Formula  Case  Method  Remark  Migration energy for long-range transport measured from the global-minimum site, charge state +1 [eV]
interstitial H in amorphous In-Ga-Zn oxide (In:Ga:Zn = 1:3:2)  168-atom sample no. 3  HSE06 (relaxed in HSE06)  a learned potential made the glass; the activation energy is too high, to judge by measurements  1.60